{"compound": "NbPd6Au5", "space_group": "Cmmm", "method": "r2SCAN", "E_form [eV/atom]": -0.2}
{"compound": "MgAlB4", "space_group": "P6/mmm", "method": "r2SCAN", "E_form [eV/atom]": -0.2}
{"compound": "CaLa5Sn3", "space_group": "P63/mcm", "method": "r2SCAN", "E_form [eV/atom]": -0.7}
{"compound": "LaCo2SiC", "space_group": "Cmcm", "method": "r2SCAN", "E_form [eV/atom]": -0.4}
{"compound": "Eu3Rh", "space_group": "Pnma", "method": "r2SCAN", "E_form [eV/atom]": -0.3}
{"compound": "Cr2TaSe6", "space_group": "C2/m", "method": "r2SCAN+rVV10", "E_form [eV/atom]": -0.8}
{"compound": "Ag7CuF12", "space_group": "R-3", "method": "r2SCAN", "E_form [eV/atom]": -1.3}
{"compound": "KAsH2", "space_group": "Pmmn", "method": "r2SCAN", "E_form [eV/atom]": -0.3}